First-principles data

Q: What does r2SCAN+rVV10 give for a Cl atom (bonded to Ir of the surface) of reacted Cl2 (split into 2 × Cl (on Ir)) on (111) surface of iridium with 25% of its fcc hollows occupied by oxygen in a 2×2 superstructure (coverage 0.98 × 10¹⁴ cm⁻²) (remark: other products may be lower)?
A: The r(Cl_ads–Ir_surf) is 2.29 Å and the z − z(top heavy atom of the adsorbate-free surface) is 1.1 Å.